Computed values

a-InGaZnO4 (low density, 4.75 g/cc), In atom (bonded to 4 O; 2.91 Å from the defect) at interstitial H (charge -1; as a hydroxyl; nearest metals Zn at 2.4 Å, In at 2.6 Å, In at 2.6 Å, In at 2.9 Å and Zn at 3.2 Å) by r2SCAN (remark: not checked against measurements; a learned potential made the glass; it may ionize in a larger cell; metals trap two of the electrons, and in HSE06 such forms are almost never as stable as charge +1; without the cell's charged background, about 0.2 eV higher per unit of positive charge; with the core hole its sign may differ) => initial-state In 1s binding-energy shift (relative to its element's mean in the defect-free film) -0.22 eV, initial-state In 1s binding-energy shift (relative to the same atom without the defect) -0.14 eV